DFT results

Q: What does HSE06 on r2SCAN geometries give for an H atom (neighbours Ga at 1.61 Å (which has 3 O), Zn at 1.94 Å (4 O); nearest O at 2.64 and 2.75 Å) at an O vacancy holding one H (charge +1; as H on metal; the missing O was bonded to 1 In, 1 Ga and 2 Zn; nearest metals Ga at 1.9 Å, Zn at 2.3 Å, Zn at 2.4 Å, In at 2.5 Å and Zn at 3.2 Å) in amorphous InGaZnO4 (remark: such values missed their lab check, which had only other elements; a learned potential made the glass)?
A: The electric quadrupole coupling constant C_Q of the ²H nucleus is 0.071 MHz and the ηQ is 0.18.